First-principles data

Within HSE06 hybrid DFT, C5H6N4O3 in P21/c is found to have a calculated smallest valence-to-conduction band separation at the same k-point of 3.04 eV and a calculated energy gap including spin-orbit interaction of 3.03 eV.
FeUBr6 in C2/m was studied in HSE06 hybrid DFT, where its calculated smallest valence-to-conduction band separation at the same k-point equals 2.92 eV.
CuSO4 (copper sulphate) in Pban was studied in r2SCAN+U+rVV10, where its calculated smallest valence-to-conduction band separation at the same k-point equals 1.76 eV.
Within HSE06 hybrid DFT, Na3PmEr2S6 in C2/m (remark: 4f levels left out) is found to have a calculated smallest valence-to-conduction band separation at the same k-point of 3.56 eV.
Within HSE06 hybrid DFT, OsGa2 in Fddd is found to have a calculated smallest valence-to-conduction band separation at the same k-point of 1.58 eV, a calculated energy gap including spin-orbit interaction of 1.21 eV and a calculated minimum direct band gap with spin-orbit coupling of 1.35 eV.
Within HSE06 hybrid DFT, RbCaNpBr6 in P-31c is found to have a calculated smallest valence-to-conduction band separation at the same k-point of 3.83 eV.
Within HSE06 hybrid DFT, Co2FeO4 (iron cobaltite) in Imma is found to have a calculated smallest valence-to-conduction band separation at the same k-point of 2.56 eV.
Within r2SCAN+rVV10, C19H17N3 in P-1 is found to have a calculated smallest valence-to-conduction band separation at the same k-point of 1.98 eV.
Cs2HoLuS4 in P-3m1 was studied in HSE06 hybrid DFT (remark: 4f levels left out), where its calculated smallest valence-to-conduction band separation at the same k-point equals 3.81 eV.
CsNaZrSe3 in Cmcm was studied in HSE06 hybrid DFT, where its calculated smallest valence-to-conduction band separation at the same k-point equals 2.30 eV and its calculated energy gap including spin-orbit interaction equals 2.22 eV.
C15H17NO in P21 was studied in HSE06 hybrid DFT, where its calculated smallest valence-to-conduction band separation at the same k-point equals 4.89 eV and its calculated energy gap including spin-orbit interaction equals 4.83 eV.
Within HSE06 hybrid DFT, KSF5 in Cc is found to have a calculated smallest valence-to-conduction band separation at the same k-point of 7.32 eV and a calculated energy gap including spin-orbit interaction of 7.24 eV.